First-principles data

Compound  Case  Theory  Remark  C_Q(¹⁷O) [MHz]
a-InGaZnO4 model prepared by cooling at 270 K/ps  O atom (bonded to 2 In and 2 Zn; 3.30 Å from the defect) at an O vacancy holding one H (charge +1; as H on metal; the missing O was bonded to 2 In, 1 Ga and 1 Zn; nearest metals Ga at 1.8 Å, Zn at 2.2 Å, In at 2.6 Å, In at 2.8 Å and Ga at 3.3 Å)  LAK on r2SCAN geometries  such values missed their lab check; a learned potential made the glass  -4.49